Formula & Space group & System & Functional & ε$_{inf}$ specified in the AMSET settings \\
\hline
Ca$_3$Hg$_3$Sb$_4$ & I$\bar{4}$3d & temperature: 300, bands: hse06, carriers: electrons, doping: 19 & perturbation theory (r2SCAN) & 25.2 \\